r2SCAN meta-GGA run on SrPt2PbGe in P4/nmm finished: near-Fermi-level density of states (DOS, window half-width ≈ 0.2 eV) = 0.470 states/eV per atom
MS0 run on MnTe4Ti in C2/m, +1.6% biaxial strain in the (100) plane finished: near-Fermi-level density of states (DOS, window half-width ≈ 0.2 eV) = 0.378 states/eV per atom, spin polarization around the Fermi energy = 56.76 %, largest local spin magnetic moment μ_spin = 3.621 Bohr magnetons